Simulation summary

Crystal & Space group & Case & Theory & Remark & Result \\
\hline
tetragonal Ir2 Nb1 Ti1 Y1 & I-4m2, no. 119 & Ni atom occupying an Ir lattice site, 1 out of 10 & r²SCAN & - & a 4.340 Å; c-axis length 10.41 Å; average distance from the dopant site to its 5 nearest neighbors 2.490 Å; change in average atomic volume -1.114 % \\
hexagonal B6 Nb2 Sc1 & P6/mmm, no. 191 & (10-10) surface, t_film = 9.3 Å & LDA & - & mean density of states in a window of roughly ±0.2 eV centred on EF 0.348 states/eV per atom \\
Hf3Ta2C5 & C2/m & neutral Hf-on-Ta antisite, 30-atom cell & r²SCAN & - & average outward displacement of the defect's nearest neighbors 0.034 Å; maximum host-atom displacement 0.035 Å \\
rhombohedral Cd5 Mg1 S6 & R3, no. 146 & neutral S vacancy (site 3 of 4), simulation box of 24 atoms & r²SCAN & - & average outward displacement of the defect's nearest neighbors -0.403 Å; maximum host-atom displacement 0.610 Å \\
monoclinic Ag1 Cl5 Na4 & C2/m, no. 12 & Te atom occupying a Cl lattice site (site 2 of 3), 1 out of 15 & HSE & - & a 7.049 Å; unit cell dimension b 3.992 Å; c-axis length 16.68 Å; average distance from the dopant site to its 6 nearest neighbors 3.084 Å; change in average atomic volume 3.838 % \\
VIr5 & Cmmm & (100) surface, 5.7 Å film & r²SCAN+SOC & - & mean density of states in a window of roughly ±0.2 eV centred on EF 1.132 states/eV per atom \\
orthorhombic Al3 Pt1 Rh1 Ru1 & Amm2, no. 38 & (010) surface, t_film = 6.2 Å & r²SCAN & - & mean density of states in a window of roughly ±0.2 eV centred on EF 0.445 states/eV per atom \\
Zr8CuNiGa2 & P422 & - & GGA-PBEsol & - & volume per atom 19 A^3/atom \\
cubic Ir1 P1 Te1 & P213, no. 198 & - & GGA-PBEsol & - & volume per atom 18 A^3/atom \\
YTiF6 & Fm-3m & (001) surface, 12.4 Å film & SevenNet-0 (machine-learned potential) & - & γ_surf 0.6 J/m2 \\
cubic Cr4 S8 Sn1 & F-43m, no. 216 & (001) surface, t_film = 15.0 Å & r²SCAN & doubtful & workfunction 5.5 eV \\
Co2 Fe2 Ge1 & - & (0001) film, thickness t ≈ 12 Å (ordered-cell indices) & PBEsol+SOC & - & mean density of states in a window of roughly ±0.2 eV centred on EF 0.625 states/eV per atom; maximum local spin moment 2.864 μ_B; largest single-atom μ_orb (magnitude) 0.060 μ_B \\
Au1 Cs1 Te1 & - & (001) film, thickness ≈ 14 Å, K substituted for the outermost Cs & HSE & - & VBM depth below vacuum 4.5 eV \\
rhombohedral F1 H1 Ni1 O1 & R3m, no. 160 & neutral O vacancy, simulation box of 28 atoms & DD-PBE0 & - & calculated largest energy gap near the Fermi level 5.048 eV; calculated HOMO-LUMO energy gap ΔEHL 5.048 eV; total magnetization of the cell 14 μ_B; maximum local spin moment 1.757 μ_B \\
tetragonal Nb2 Ru1 Ta2 & I4/mmm, no. 139 & (101) surface, t_film = 9.4 Å & AM05 & doubtful: it includes the strain energy of another functional's geometry & γ_surf 3.2 J/m2 \\
monoclinic Cl1 Cu1 H3 O3 Zn1 & P21/m, no. 11 & neutral O vacancy (site 1 of 2), simulation box of 36 atoms & r²SCAN & - & total magnetization of the cell 2 μ_B; maximum local spin moment 0.693 μ_B \\
orthorhombic Au1 In1 Se3 Sn1 & Cmcm, no. 63 & (110) surface, t_film = 11.5 Å & HSE & - & γ_surf 0.3 J/m2 \\
GaAl5GeBN8 & Fmm2 & far pair & PET-OMAD-S+D3(BJ) (machine-learned potential) & - & pair interaction energy E_int (negative values indicate attraction) 1.665 eV \\
cubic La4 S3 Se1 & Pm-3m, no. 221 & - & r²SCAN & - & volume per atom 26 A^3/atom \\
Ba3V2O8 & R-3m & Y substituting for V, 1 in 4 & r²SCAN & - & substitutional energy 4.3 eV \\
tetragonal Al1 Ga4 Sb5 & I-4m2, no. 119 & - & r²SCAN & - & harmonic average of the effective mass of holes over crystal directions 0.089 m_e \\
orthorhombic Ca2 Pt3 Si4 Ti1 & C222, no. 21 & Co atom occupying a Pt lattice site (4-fold site), 1 out of 9 & PET-OMat-S (machine-learned potential) & - & substitutional energy 1.6 eV \\
tetragonal Ni1 P2 Si1 & P-4m2, no. 115 & neutral P vacancy, simulation box of 32 atoms & r²SCAN & - & average outward displacement of the defect's nearest neighbors -0.531 Å; maximum host-atom displacement 0.565 Å \\
monoclinic Al1 Ga1 In1 N3 & Cc, no. 9 & Hg atom occupying an In lattice site, 1 out of 6 & r²SCAN & - & a 9.877 Å; unit cell dimension b 5.689 Å; c-axis length 5.263 Å; average distance from the dopant site to its 4 nearest neighbors 2.297 Å; change in average atomic volume 0.714 % \\